{"formula": "Cs2ThPu3O12", "sg": "C2/m, #12", "xc": "r2SCAN shifted to the HSE06 gap", "theoretical optical absorption onset relative to Eg [eV]": 0.20, "direct absorption edge (α = 10 μm⁻¹) [eV]": 2.45, "α_direct at λ = 589 nm [per μm]": 0.00, "photovoltaic efficiency limit of a 0.5 μm film from direct optical transitions [%]": 14.0}
{"formula": "Zr2Co2In", "sg": "P4/mbm, #127", "xc": "r2SCAN", "Co NQCC (absolute value) [MHz]": 43.6, "maximum cobalt nuclear quadrupole resonance (NQR) frequency [MHz]": 9.33, "Vzz at the In nucleus [×10²¹ V/m²]": 11.2, "asymmetry parameter of the electric field gradient at In": 0.00, "In NQCC (absolute value) [MHz]": 210, "maximum indium nuclear quadrupole resonance (NQR) frequency [MHz]": 34.9}